Simulation summary

compound  case  method  remark  C 1s XPS chemical shift vs. C bonded to 3 H and one Si in gas-phase BDMADMS [eV]  initial-state C 1s CLS (ref.: C bonded to 3 H and Si in gas-phase BDMADMS) [eV]  screening contribution to ΔBE(C 1s) relative to C bonded to 3 H and Si in gaseous (CH3)2Si[N(CH3)2]2 [eV]
α-cristobalite SiO2(101) with 4.9 single silanols per nm²  C atom (in C2H9N2Si; bonded to 3 H and Si; one of 2 alike) of the adsorbed product of the step O-SiMe2(NMe2)* + N2H4 → O-SiMe2(NHNH2)* + HNMe2 (earlier: SiMe2(NMe2)2 binds at O-H and loses NMe2 as HNMe2), coverage 0.61 per nm²  r2SCAN ΔSCF on r2SCAN+rVV10 geometries  not checked against measurements; the product may have lower forms  0.49  0.84  -0.35